Computed values

According to GFN1-xTB (tight binding), Ge (space group Ia-3) has a lowest q = 0 optical phonon frequency ν_opt (minus sign if imaginary) of 75.33 cm^-1. According to DFT-PBE, Y2TaNbO8 (space group P-4m2) (-1.5% biaxial strain in the (100) plane, other dimensions held) has a theoretical band-gap energy of 2.04 eV. According to revPBE+D3(BJ), BaHg2SnO5 (space group P3m1) (remark: doubtful) has a density of states within about 0.2 eV of the Fermi energy of 0.196 states/eV per atom. At the DFT-PBEsol level, Ca2Hf2SnCl5 (space group Immm) shows a density of states within about 0.2 eV of the Fermi energy of 0.321 states/eV per atom. According to DFT-r2SCAN, an isolated sheet of HfSnS4 has a valence band maximum below the vacuum level of 6.93 eV. According to DFT (LDA), Cs2CdSeSO6 (space group R3m) (at 1.5 GPa) has a theoretical lowest direct bandgap of 3.346 eV. At the DFT-PBEsol level, K3InF6 (space group Fm-3m) (remark: doubtful) shows a harmonic mean of the directional hole effective masses of 2.017 m0. According to PBE+D3(BJ), Cd5HgS5Se (space group P3m1) (at 0.5 GPa) has an average electron effective mass of 0.08 m0. According to MACE-MPA-0 (machine-learned potential), ordered Sn0.5Si0.5O2 (space group Ima2) has a volume per atom of 24.0 A^3/atom. At the DFT-PBE level, Tl3Br2I (space group P-6m2) (uniaxially strained by +1% along [0001], zero transverse strain) shows a theoretical lowest direct bandgap of 1.780 eV. According to rev-vdW-DF2, GeSc2SeTe3 (space group R3m) has a formation enthalpy of -0.99 eV atom⁻¹. According to DFT-r2SCAN, La2AlNiO6 (space group P4/mmm) (biaxially strained by -1% in the (001) plane) (remark: doubtful) has a maximum local spin moment of 0.475 Bohr magnetons.